DFT results

crystal  symmetry  system  theory  remark  result
Pt2CuAl  Cmmm, No. 65  -  r2SCAN+D3(BJ)-ATM  -  DOS near E_F (about ±0.2 eV) 0.277 states/eV per atom; mean Fermi velocity ⟨v_F⟩ 8.080 10⁵ m/s; total energy with respect to the P4/mmm structure 39.89 meV/atom
dizirconium silicide (Zr2Si)  I4/mcm, No. 140  under uniaxial strain of -0.75% in the [001] direction  rMS-RPBEl  -  DOS near E_F (about ±0.2 eV) 0.494 states/eV per atom; energy difference ΔE with respect to the unstrained lattice 0.733 meV/atom; σ_uniaxial (tensile > 0) -1.609 GPa
ScLiAlSn  Pmmm, No. 47  -  revTPSS  -  DOS near E_F (about ±0.2 eV) 0.304 states/eV per atom; mean Fermi velocity ⟨v_F⟩ 6.632 10⁵ m/s
scandium monotelluride (ScTe)  P6_3/mmc, No. 194  (0001)-plane biaxial strain: -1%  GGA-PBEsol  -  DOS near E_F (about ±0.2 eV) 0.553 states/eV per atom; energy difference ΔE with respect to the unstrained lattice 1.166 meV/atom; mean in-plane stress (negative in compression) -0.794 GPa
Hg2Al2SeTe3  C2, No. 5  -  HSE  -  DOS near E_F (about ±0.2 eV) 0.322 states/eV per atom
WC-type molybdenum mononitride  -  -  MS2  -  DOS near E_F (about ±0.2 eV) 0.539 states/eV per atom; mean Fermi velocity ⟨v_F⟩ 6.453 10⁵ m/s
NiCoGe  P6_3/mmc, No. 194  -  GGA-PBEsol  -  DOS near E_F (about ±0.2 eV) 0.807 states/eV per atom
Sc2ZnAl  P4/mmm, No. 123  -  HSE12  -  DOS near E_F (about ±0.2 eV) 0.335 states/eV per atom; mean Fermi velocity ⟨v_F⟩ 5.137 10⁵ m/s; shear modulus (VRH average) 56.22 GPa; modulus of elasticity (Hill average) 137.3 GPa; ν_H 0.222; longitudinal sound velocity v_l (polycrystalline) 6.276 km/s
NpF3  P63/mmc  -  AM05+U  doubtful  DOS near E_F (about ±0.2 eV) 1.323 states/eV per atom; spin polarization around the Fermi energy 100 %
AgKIn2O2  Cm, No. 8  -  r²SCAN  -  DOS near E_F (about ±0.2 eV) 0.249 states/eV per atom
Sr2Pt4SnGeSi2  P-4m2, No. 115  16 GPa  HSE  -  DOS near E_F (about ±0.2 eV) 0.312 states/eV per atom
Fe6GaCd  P4/mmm, No. 123  -  BEEF-vdW  -  DOS near E_F (about ±0.2 eV) 0.644 states/eV per atom; spin polarization around the Fermi energy -66.51 %; largest local magnetic moment (spin contribution) 2.601 Bohr magnetons
PtNb2S6  C2/m, No. 12  -  rev-vdW-DF2  -  DOS near E_F (about ±0.2 eV) 0.157 states/eV per atom
Y2Cr2C3  C2/m, No. 12  (001)-plane biaxial strain: -2%  HSE  -  DOS near E_F (about ±0.2 eV) 0.385 states/eV per atom; energy difference ΔE with respect to the unstrained lattice 10.36 meV/atom; mean in-plane stress (negative in compression) -6.258 GPa
ε-Ag3Sn  Pmmn, No. 59  sheared by +1.5% between the [010] and [001] axes  GGA-PBEsol  -  DOS near E_F (about ±0.2 eV) 0.280 states/eV per atom; energy difference ΔE with respect to the unstrained lattice 0.367 meV/atom; shear stress σ_s 0.420 GPa
TiMoRu2  P4/mmm, No. 123  (100)-plane biaxial strain: +1.6%  r²SCAN  doubtful: the average over energy may be far from the value at the Fermi level itself, and can even change the other way  DOS near E_F (about ±0.2 eV) 0.724 states/eV per atom